Calculated properties

Calculations on supported Sb_2 cluster on bare β-phase Si3N4(0001) (lowest form found, unreacted with the surface) with GGA-PBEsol (remark: the same calculation in r2SCAN+rVV10 missed its lab check; the surface is metastable, as it has a lower form) yield an energy gain per atom on clustering of isolated adatoms (positive if clustering is favorable) of 0.69 eV, a dissociation energy for loss of one atom as an isolated adatom of 1.38 eV and a per-atom atomisation energy of the adsorbed cluster into gas-phase atoms, leaving the clean slab of 4.00 eV.
With GGA-PBEsol, we obtain for the band of the antisymmetric La-O stretch of O bonded to three La and Si (2 modes per cell) at the reacting site after the step SiMe3(NMe2) → SiMe3* + NMe2* on bare h-La2O3(0001) (1.2 nm² cell) (remark: not checked against measurements; the product may have lower forms; less sure, as it couples to atoms that were held) an infrared intensity I_⊥ (per cell, field perpendicular to the surface plane) of 0.6 km/mol.
With r2SCAN-D4/SMD//B3LYP-D4, we obtain for the aqueous cleavage of the Si-N bond of Si(CH2SiH3)(OH)2-NHSiH3 (a cluster model of SiCN) by F⁻ with NH4⁺ (3 further explicit waters, etchant at 1 mol/L, its parts already together, associative path) (remark: this method missed its lab check) a complexation free energy at 25 °C (reactant complex minus separated reactants) of 10.7 kJ mol⁻¹, a ΔG‡(TS1) vs. separated reactants (Si–F formation, 25 °C) of 48.1 kJ mol⁻¹, a G(first intermediate, adduct) − G(separated reactants) at 25 °C of 35.5 kJ mol⁻¹, a ΔG‡(TS2, H transfer) measured from the separated reactants at 25 °C of 43.3 kJ mol⁻¹, a G(INT2, adduct) − G(separated reactants) at 25 °C of 23.5 kJ mol⁻¹ and a ΔG(INT3, adduct) vs. separated reactants at 25 °C of 29.0 kJ mol⁻¹.
Calculations on a Ga atom (bonded to 5 O at 1.84 to 2.06 Å) in a-GaZnO (Ga:Zn = 5:1) (defect-free, quenched sample 4) with r2SCAN with semicore states (remark: such values missed their lab check; a learned potential made the glass) yield a ⁷¹Ga NMR quadrupolar coupling parameter C_Q of -12.5 MHz.
With HSE, we obtain for Nb on Hf's site next to Y on Hf's site in monoclinic HfO2 (space group P21/c) (charge +1, spin 1/2, about C1 symmetry, nucleus: O with 2 Hf at 2.14 to 2.16 Å and 1 Y at 2.37 Å, with the most spin) a spin-up minus spin-down p occupation in the atom's PAW sphere of 0.640 electrons.
With GGA-PBEsol, we obtain for the step running along the [1-10] direction on the (110) facet of rhodium metal (Rh) (space group Fm-3m) (unreconstructed, one layer high, from the vicinal (7 7 -1) surface with terraces 13.2 Å wide, mean over the Rh atoms with 7 neighbours within 3.20 Å) an outward relaxation perpendicular to the vicinal surface relative to the bulk-terminated position of -0.12 Å, an average change from bulk in the lengths of bonds to neighboring atoms of -2.1 % and an occupied d-band center relative to the Fermi level of -2.37 eV.
With r2SCAN+rVV10, we obtain for an O vacancy near the interface of Al2O3 on cation-terminated In0.5Ga0.5As(001) (5.8 Å into the amorphous Al2O3 from interface 1, the upper cation-terminated (001) face of In0.5Ga0.5As against Al2O3, total charge 0, reaction: the O vacancy + H2 → 2 H on its cations) (remark: one path at one site in one model; the H2 is bound to the site; not checked against measurements) an E_IS relative to neutral site + H2(g) of 0.83 eV, an energy of the transition state with respect to the neutral site plus free H2 of 0.87 eV and an energy of the final state with respect to the neutral site plus free H2 of -1.11 eV.
With ωB97X-D3(BJ), we obtain for the product complex (PC) for the abstraction Hf(CH3O)4(g) + O(g) → Hf(CH3O)3(HCHO)(g) + OH(g) (triplet) an entropy difference ΔS vs. free reactants (298 K, 1 bar) of -94.2 J/(mol K), a length of the extra hafnium-oxygen bond connecting the two reaction partners of 1.96 Å, a Mayer bond order of the extra hafnium–oxygen bond connecting the two reactant fragments of 1.01, a sum of Hirshfeld atomic charges Σq over the fragment from reactant 1 of 0.41 e and a net spin population (α − β) on the first reactant moiety of 2.00.
With PBEsol on HSE06 geometries, we obtain for aluminum-site niobium (NbAl) in alpha-aluminum oxide (charge -1, spin 3/2, about C3 symmetry, nucleus: Nb with 6 O at 2.11 to 2.16 Å, part of the defect and with the most spin) (remark: transition-metal guests' couplings missed their lab check; much of the isotropic part may be the PAW potential's error; the PAW potential put a test molecule's isotropic part far off; the orbital term is left out, and may be large) a ⁹³Nb isotropic hyperfine coupling constant of -149 MHz.
With rev-vdW-DF2//r2SCAN+rVV10, we obtain for the reaction Al* + F* + HNMe2(g) → Al(NMe2)* + HF(g) at a top Al atom (originally bonded to 6 F) on α-AlF3(01-12) at its sixfold site (1.92 nm² cell) (remark: not checked against measurements) a ligand uptake energy (negative = exothermic) of 1.10 eV.
With r2SCAN+rVV10, we obtain for a bilayer of α-In2Se3-type Al2Te3 (fourfold side down) with its upper layer shifted 7/12 of the cell's long diagonal from AbBcA AcCbA stacking (sites lettered from the bottom, anions in capitals, AbBcA BaAcB is at 1/3) (remark: not checked against measurements; rough, as the gap is nearly or fully closed) an E_rel (reference: AbBcA BaAcB stacking) of 11.10 meV per unit cell, a vertical separation between the closest atomic planes of neighboring layers of 3.637 Å and a Δφ (electrostatic potential in vacuum, above minus below) of -2513.9 mV.
With r2SCAN+rVV10, we obtain for HfCp(NMe2)3 adsorbed on bare TiN(111), ending in Ti (coverage 0.68 per nm², intact) (remark: partly dissociated, with a bond stretched by over 18%; may include a change of the slab's magnetic state; the slab's magnetism is unchecked; the slab's magnetism is probably much exaggerated; at best metastable, as a reacted form is lower in r2SCAN+rVV10) a largest adsorption-induced change in Hf-N bond length of 0.150 Å.
With r²SCAN, we obtain for heavily Si-doped InAlP2 (P-4m2) with 3.12% substitution on the Al sublattice (3.4×10²⁰ cm⁻³) (ordered alloy, periodic array of neutral dopants, at the undoped r2SCAN lattice, no spin-orbit coupling) (remark: the same calculation in HSE06 missed its lab check) an electron effective mass from the plasma frequency (undoped host, rigid bands, same n) of 0.428 m₀ and an unscreened Drude plasma frequency of the pure host with equivalent rigid-band electron doping of 1.05 eV.
With HISS, we obtain for Zr on Si's site next to interstitial H in α-quartz SiO2 (space group P3221) (net spin 0 μB at charge +1 and 1 μB at charge 0) (remark: one charge is never the lowest (negative U); such values missed their lab check) a vertical PL energy, conduction band electron captured by the defect at q = +1 of 1.23 eV, a vertical optical transition energy for electron ionization at q = 0 of 4.02 eV, an E_em for hole capture at q = 0 (vertical, if radiative) of 4.95 eV and an optical ionization energy (vertical) for hole detrapping from charge +1 of 7.74 eV.
Calculations on the band of the bend of CH bonded to two C and Ir (mixed with the C-C stretch of CH bonded to two C and Ir; the 4th highest in wavenumber of 6 such; one mode per cell) at the reacting site after the step RuCp2 → Ru(C5H5)* + C5H5* on Ir(111) with fcc-site O at one-quarter-monolayer coverage in a (2×2) arrangement (1.0 nm² cell) with rev-vdW-DF2 (remark: not checked against measurements; the product may have lower forms) yield an infrared intensity I_⊥ (per cell, field perpendicular to the surface plane) of 0.4 km/mol.
With rev-vdW-DF2, we obtain for an individual tin atom on otherwise adsorbate-free silicon (100) with rows of buckled dimers forming a p(2×2) structure (remark: the same calculation in r2SCAN+rVV10 missed its lab check on barriers; probably depends on the cell's size; assumes that the spin changes freely along the path) a hopping barrier in the direction with the second-lowest diffusion barrier of 0.521 eV.
Calculations on P on N's site next to a vacancy of N in wurtzite GaN (space group P63mc) (charge -1, Cs symmetry, local vibrational mode: the highest of 3, mainly a stretch of Ga-P, in a phonon gap) with HSE06 at r2SCAN's lattice (remark: its lab check passed, but had no case like this) yield a ν_harm of 453 cm⁻¹.
With r2SCAN+rVV10, we obtain for one Cl atom on free-standing graphene with a divacancy whose 4 rim atoms are replaced by O (at the transition state for passing through) (remark: bonds of the sheet break open; the spin state depends on the k-mesh) a total magnetic moment of 0.00 Bohr magnetons.
Calculations on Ga on Sn's site next to N on O's site in rutile SnO2 (space group P42/mnm) (charge -1, spin 1/2, about C2v symmetry, nucleus: Ga with 5 O at 1.98 to 2.04 Å and 1 N at 2.03 Å, part of the defect, 2.03 Å from the atom with the most spin) with PBEsol on HSE06 geometries yield a Voronoi atomic spin population ρ of -0.005 electrons.
With binary-encounter-Bethe (BEB) theory on G0W0 levels//ωB97X-D3(BJ), we obtain for gaseous Zr(vinyl)(NMe2)3 (name: tris(dimethylamido)(vinyl)zirconium) (remark: not checked against measurements) a peak value of the total electron ionisation cross-section Q_ion of 37.5 Å² and a position of the maximum in the electron ionisation cross-section of 72 eV.
With r²SCAN, we obtain for brittle cleavage parallel to the (111) crystallographic plane of strontium oxide (SrO) (space group Fm-3m) (cut between atomic planes 1.49 Å apart, with Sr outermost on one side and O on the other) (remark: not checked against measurements; may depend on the slab's thickness) an ideal work of separation to form two surfaces relaxed with (1×1) periodicity of 6.88 J m-2, a sum of the unrelaxed surface energies of the two cleavage faces (γ_1 + γ_2) of 7.90 J m-2 and a rigid decohesion energy per bond crossing the cleavage plane of 1.89 eV.
Calculations on zinc-site gold (AuZn) in zinc blende ZnSe (net spin 2 μB at charge +1 and 1 μB at charge 0) with DD-r2SCAN (remark: such values missed their lab check) yield an effective phonon energy ħΩ in charge state +1, along the +1/0 configuration coordinate of 7 meV, a relaxation energy in charge state 0, from the equilibrium geometry of charge state +1 of 0.19 eV, a S_HR in charge state 0, from the geometry of charge state +1 of 22, an effective phonon energy ħΩ in charge state 0, along the +1/0 configuration coordinate of 6 meV and a PL FWHM (0 K, electron capture, initial charge +1) of 0.11 eV.
Calculations on the gas-phase oxidative addition Pt(CH3)2(cod) + CH3CH2I → Pt(C2H5)(CH3)2(cod)I (cod: 1,5-cyclooctadiene) with PBE0-D3(BJ)//ωB97X-D3(BJ) (remark: the same calculation in ωB97M-V missed its lab check on activation energies; backside and radical paths weren't searched) yield an enthalpy of the singlet transition state relative to the separated reactants at 298 K of 149.3 kJ mol⁻¹.
With HSE, we obtain for S on O's site next to a vacancy of Ga in beta-Ga2O3 (space group C2/m) (in its lowest form at each charge) (remark: not checked against measurements) a V_rel (q = -3, E_F = VBM) of 8.3 Å3, a relaxation volume ΔV_rel of the -3 charge state, Fermi energy at the conduction band edge of -13.9 Å3, a gradient of formation energy against tensile biaxial strain, (001) plane, charge -3, p-type limit (E_F at VBM) of 54 meV/% and a strain coefficient of the formation energy for uniaxial stress along [100], tension positive, charge state q = -3, E_F = VBM of -55 meV/%.